Simulation summary

## Nb2WMo2S10 (Cm)
OFR2 results
density of states within about 0.4 eV of the Fermi energy: 0.381 states/eV per atom

## Sr3FeN3 (P63/m), neutral point defect Va_N, 28-atom supercell
WC results
density of states within about 0.4 eV of the Fermi energy: 0.329 states/eV per atom
spin polarization around the Fermi energy: -7.97 %
total magnetic moment per cell: 0.378 μ_B
maximum spin magnetic moment on a single atom: 2.430 μ_B

## linzhiite (iron disilicide), point defect Ag_Si, 1-in-16 replacement
GGA-PBEsol results
density of states within about 0.4 eV of the Fermi energy: 0.361 states/eV per atom

## TiTaNi2Al2Si2 (Pmm2)
SCAN+rVV10 results
density of states within about 0.4 eV of the Fermi energy: 0.640 states/eV per atom

## silicon monotelluride (P-3m1), point defect I_Te (site 3 of 3), 1-in-24 replacement
HSEsol results
density of states within about 0.4 eV of the Fermi energy: 0.133 states/eV per atom

## Ag2In (P-6m2), neutral point defect Va_Ag (site 3 of 4), 48-atom supercell
r2SCAN+D3(BJ)-ATM+SOC results
remark: doubtful
density of states within about 0.4 eV of the Fermi energy: 0.245 states/eV per atom

## Zr4RhGe (I422), point defect Y_Zr, 1-in-16 replacement
HSE results
density of states within about 0.4 eV of the Fermi energy: 0.724 states/eV per atom

## Zr4NbC5 (R-3m), N substituting for C (site 1 of 3), 2.86% N
r²SCAN results
density of states within about 0.4 eV of the Fermi energy: 0.217 states/eV per atom